Calculated properties

| crystal | symmetry | system | functional | remark | substitution energy [eV] |
|---|---|---|---|---|---|
| Pd2InGa | P63/mmc | Sn substituting for In, 1 in 8 | HSE06 | - | -0.1 |
| Sn2Te2Se | - | Se-site S (SSe) in a sheet, 1 in 7 | PET-MAD-S 1.6 (machine-learned potential) | - | 0.1 |
| Ag3AsS4 | No. 31 | As-site Cu (CuAs), 1 in 4 | LDA | doubtful: it includes the strain energy of another functional's geometry | 1.4 |
| CrPt2Pd | No. 123 | Cr-site Co (CoCr), 1 in 8 | SevenNet-0 (machine-learned potential) | - | 0.6 |
| SrPt2In2 | P-1 | Pb substituting for In (4-fold site), 1 in 12 | r²SCAN | - | 0.5 |
| Cs2KMoF6 | Fm-3m | Ra substituting for Cs, 1 in 6 | r²SCAN | - | 0.9 |
| alpha-Bi2Se3 | - | Se-site Cl (ClSe) (6-fold site), 1 in 21 | PBEsol+D3(BJ) | doubtful: it includes the strain energy of another functional's geometry | -0.2 |
| Ta4AuC2As | P-6m2 | Si substituting for As, 1 in 4 | MACE-MPA-0 (machine-learned potential) | - | 0.1 |
| NbS | No. 164 | Nb-site Pd (PdNb), 1 in 18 | SCAN+rVV10 | doubtful: it includes the strain energy of another functional's geometry | 1.0 |
| Cd3ZnS3Te | No. 1 | Cd-site Ag (AgCd) (site 2 of 6), 1 in 12 | r²SCAN+rVV10 | doubtful: it includes the strain energy of another functional's geometry | 1.4 |
| Sc9ZrAl2 | No. 123 | Al-site In (InAl), 1 in 4 | HSE06 | - | -0.3 |
| TaPd | No. 129 | Ta-site As (AsTa), 1 in 16 | r²SCAN | - | 0.5 |
| PdCuGaO4 | No. 74 | Pd-site Sn (SnPd), 1 in 4 | r²SCAN | - | -3.1 |
| stannite Cu2ZnGeS4 | I-42m | Si substituting for Ge, 1 in 5 | PET-OMAD-S+D3(BJ) (machine-learned potential) | - | -0.9 |
| SnSi5C6 | No. 8 | Si-site B (BSi) (site 2 of 5), 1 in 15 | PBEsol | - | 2.6 |
| Al6AsSb5 | No. 5 | Sb-site Sn (SnSb) (site 2 of 3), 1 in 20 | revTPSS | doubtful: it includes the strain energy of another functional's geometry | 1.1 |
| La2IrAu3Ga4 | No. 21 | Au-site Cu (CuAu) (5-fold site), 1 in 9 | PET-OMAD-S (machine-learned potential) | - | 0.6 |
| Mg2La3In | No. 12 | In-site Cd (CdIn), 1 in 4 | PET-MAD-S 1.6 (machine-learned potential) | - | 0.5 |
| Hf3Pd4Ge2Si2 | No. 12 | Hf-site Zr (ZrHf) (13-fold site), 1 in 9 | PBEsol | - | -0.3 |
| SrPdZnGa | No. 160 | Sr-site Hf (HfSr), 1 in 8 | PBEsol | - | 1.6 |
| AgCu4Zn8 | No. 12 | Zn-site In (InZn) (12-fold site), 1 in 16 | PBEsol | doubtful | 0.5 |
| Ir2RhGa4 | No. 139 | Rh-site Co (CoRh), 1 in 4 | r²SCAN | - | 1.2 |
| Zr3O | No. 182 | Zr-site Bi (BiZr), 1 in 18 | PBEsol | - | 0.8 |
| Ag6Zn6Sn | C2/m | Ga substituting for Zn (site 1 of 2), 1 in 12 | vdW-DF3-opt1 | doubtful: it includes the strain energy of another functional's geometry | 0.2 |